clean Co(0001) surface, surface Co atom (bonded to 9 Co, and to B of the adsorbate; level with the adsorbate-free surface's top heavy atom; one of 3 alike) beside reacted BCl3 (split into BCl (on Co) and 2 × Cl (on Co)), coverage 1.19 per nm²; PBEsol ΔSCF on r²SCAN+rVV10 geometries (remark: its lab check passed, but had no case like this; other products may be lower; about the mean of a spin-split line); binding energy offset of the cobalt 2p3/2 photoemission peak from the substrate's own peak: -0.13 eV
bare CoSi2(111), ending in a Si-Co-Si trilayer, surface Co atom (bonded to 7 Si, and to Al of the adsorbate; 0.6 Å below the adsorbate-free surface's top heavy atom) beside intact adsorbed AlMe2(OiPr), coverage 0.91 per nm²; RPBE ΔSCF on r²SCAN+rVV10 geometries (remark: its lab check passed, but had no case like this; at best metastable, as a reacted form is lower); binding energy offset of the cobalt 2p3/2 photoemission peak from the substrate's own peak: -0.04 eV